Calculated properties

monoclinic Zn₄Au₄MgLiBa₂ (#12); r2SCAN; formation energy -0.55 eV per atom
trigonal NbZrCGe (#164); PET-MAD-S 1.6 (machine-learned potential); formation energy -0.78 eV per atom